Calculated properties

1. C8H10Ag2N6O4S (C2/c): hybrid DFT (HSE06) theoretical E_g (direct) 3.60 eV, theoretical fundamental gap including spin–orbit effects 3.55 eV
2. K(IF5)2(HF2) (I4/mcm): hybrid DFT (HSE06) theoretical E_g (direct) 6.44 eV, theoretical fundamental gap including spin–orbit effects 6.24 eV, theoretical minimum vertical band gap in the presence of SOC 6.24 eV
3. Na3La2PrTe6 (C2/m): hybrid DFT (HSE06) (remark: 4f levels left out) theoretical E_g (direct) 2.34 eV, theoretical fundamental gap including spin–orbit effects 1.70 eV, theoretical minimum vertical band gap in the presence of SOC 2.22 eV
4. MnPtTeO6 (P-31c): hybrid DFT (HSE06) theoretical E_g (direct) 3.52 eV, theoretical fundamental gap including spin–orbit effects 3.46 eV
5. CsGaSn2F8 (P-1): DFT (r2SCAN) theoretical E_g (direct) 3.64 eV, theoretical fundamental gap including spin–orbit effects 3.36 eV
6. BaSr(CO3)2 (C2/c): GW (G₀W₀@r2SCAN) theoretical E_g (direct) 8.19 eV, QP weight at the VBM 0.80, QP renormalization factor Z_CBM 0.87, theoretical fundamental gap including spin–orbit effects 8.04 eV, theoretical minimum vertical band gap in the presence of SOC 8.20 eV
7. Na2SiH6 (Fm-3m): hybrid DFT (HSE06) theoretical E_g (direct) 3.02 eV, theoretical fundamental gap including spin–orbit effects 2.53 eV
8. Ba2LaNbO6 (Pn-3): hybrid DFT (HSE06) theoretical E_g (direct) 4.57 eV, theoretical fundamental gap including spin–orbit effects 4.57 eV
9. CuFe5(PO4)6 (R3): hybrid DFT (HSE06) theoretical E_g (direct) 2.14 eV
10. FrRb2H3 (P-3m1): hybrid DFT (HSE06) theoretical E_g (direct) 3.23 eV, theoretical fundamental gap including spin–orbit effects 3.21 eV, theoretical minimum vertical band gap in the presence of SOC 3.21 eV
11. Ba2(CN2)ICl (Cm): hybrid DFT (HSE06) theoretical E_g (direct) 5.27 eV, theoretical fundamental gap including spin–orbit effects 5.03 eV, theoretical minimum vertical band gap in the presence of SOC 5.20 eV
12. LaCuMgSe3 (P21/m): hybrid DFT (HSE06) theoretical E_g (direct) 1.58 eV, theoretical fundamental gap including spin–orbit effects 1.52 eV
13. CsK2AcI6 (R3): r2SCAN+rVV10 theoretical E_g (direct) 4.58 eV, theoretical fundamental gap including spin–orbit effects 4.26 eV
14. RbAg2TaTe4 (Ama2): r2SCAN+rVV10 theoretical E_g (direct) 1.38 eV, theoretical fundamental gap including spin–orbit effects 1.33 eV
15. Ba3Ge2B6O16 (P-1): hybrid DFT (HSE06) theoretical E_g (direct) 6.41 eV, theoretical fundamental gap including spin–orbit effects 6.30 eV
16. Ba2ScAsO6 (Fm-3m): hybrid DFT (HSE06) theoretical E_g (direct) 4.69 eV, theoretical fundamental gap including spin–orbit effects 4.63 eV